Calculated properties

| Formula | Case | Theory | Remark | Ionization rate constant K$_{iz}$ for Maxwellian electrons at T$_{e}$ = 2 eV [m³/s] | Ionization rate constant K$_{iz}$ for Maxwellian electrons at T$_{e}$ = 3 eV [m³/s] | Ionization rate constant K$_{iz}$ for Maxwellian electrons at T$_{e}$ = 5 eV [m³/s] | Ionization rate constant K$_{iz}$ for Maxwellian electrons at T$_{e}$ = 10 eV [m³/s] |
|---|---|---|---|---|---|---|---|
| gaseous BOF | name: fluorooxoboron | binary-encounter-Bethe (BEB) theory on Hartree-Fock orbitals with an ωB97M-V threshold | not checked against measurements | 2e-17 | 2.6e-16 | 2.5e-15 | 1.8e-14 |
| gaseous ZrS2 | name: zirconium disulfide | binary-encounter-Bethe (BEB) theory on Hartree-Fock orbitals with an ωB97M-V threshold | not checked against measurements; Hartree-Fock's electronic state may differ from DFT's | 1.1e-15 | 7e-15 | 3.5e-14 | 1.4e-13 |
| gaseous SO2 | name: sulfur dioxide | binary-encounter-Bethe (BEB) theory on Hartree-Fock orbitals with an ωB97M-V threshold | not checked against measurements | 2.7e-17 | 3.5e-16 | 3.4e-15 | 2.4e-14 |
| gaseous GeMe3(O2CH) | name: (formato)trimethylgermane | binary-encounter-Bethe (BEB) theory on Hartree-Fock orbitals with an ωB97M-V threshold | not checked against measurements | 2.1e-16 | 2.1e-15 | 1.6e-14 | 9.7e-14 |
| gaseous Pb(OH)3 | name: trihydroxolead | binary-encounter-Bethe (BEB) theory on Hartree-Fock orbitals with an ωB97M-V threshold | not checked against measurements; too low, as an outer core shell is left out | 1.3e-16 | 1.2e-15 | 8.8e-15 | 5.1e-14 |
| gaseous SnMe3(OAc) | name: (acetato)trimethyltin | binary-encounter-Bethe (BEB) theory on Hartree-Fock orbitals with an ωB97M-V threshold | not checked against measurements | 3.2e-16 | 2.9e-15 | 2.1e-14 | 1.2e-13 |
| gaseous CF3SO3H | name: trifluoromethanesulfonic acid | binary-encounter-Bethe (BEB) theory on Hartree-Fock orbitals with an ωB97M-V threshold | not checked against measurements | 2.7e-17 | 4e-16 | 4.5e-15 | 3.7e-14 |
| gaseous SiH(OH) | name: hydrido(hydroxo)silicon | binary-encounter-Bethe (BEB) theory on Hartree-Fock orbitals with an ωB97M-V threshold | not checked against measurements | 3.1e-16 | 2e-15 | 1e-14 | 4.5e-14 |
| gaseous InH(NMe2)2 | name: bis(dimethylamido)hydridoindium | binary-encounter-Bethe (BEB) theory on Hartree-Fock orbitals with an ωB97M-V threshold | not checked against measurements | 8e-16 | 5e-15 | 2.8e-14 | 1.4e-13 |
| gaseous GeCl2(NMe2)2 | name: dichlorobis(dimethylamino)germane | binary-encounter-Bethe (BEB) theory on Hartree-Fock orbitals with an ωB97M-V threshold | not checked against measurements | 4.7e-16 | 3.9e-15 | 2.7e-14 | 1.5e-13 |
| gaseous TiBr2 | name: titanium dibromide | binary-encounter-Bethe (BEB) theory on Hartree-Fock orbitals with an ωB97M-V threshold | not checked against measurements; Hartree-Fock's electronic state may differ from DFT's | 4.2e-16 | 3.4e-15 | 2.1e-14 | 9.6e-14 |
| gaseous GeCl2(py) | name: dichloro(pyridine)germanium | binary-encounter-Bethe (BEB) theory on Hartree-Fock orbitals with an ωB97M-V threshold | not checked against measurements | 6.8e-16 | 5.1e-15 | 3.1e-14 | 1.5e-13 |